First-principles data

perovskite CaTiO3, (001) film at 0% biaxial strain, space group Pnma
functional: r2SCAN+rVV10
remark: not checked against measurements
share of O in the valence band edge: 0.96
share of Ti in the conduction band edge: 0.95

TiO2 in its anatase form, (001) layer biaxially strained by 0%, I41/amd space group
functional: r2SCAN+rVV10
remark: not checked against measurements
share of O in the valence band edge: 0.97
share of Ti in the conduction band edge: 0.98

Sn-alloyed BaTiO3 perovskite with 4 Sn on the Ti sublattice per 8 formula units, one quasi-random cell, stress-free, space group Cc
functional: r2SCAN+rVV10
remark: not checked against measurements
share of O in the valence band edge: 0.99
share of Ti in the conduction band edge: 0.78
share of O in the conduction band edge: 0.14
share of Sn in the conduction band edge: 0.07

anatase TiO2 with 1 B for Ti and 1 Ta for Ti in 8 formula units, lowest arrangement found, stress-free, space group P1
functional: r2SCAN+rVV10
remark: not checked against measurements
share of O in the valence band edge: 0.97
share of Ti in the conduction band edge: 0.93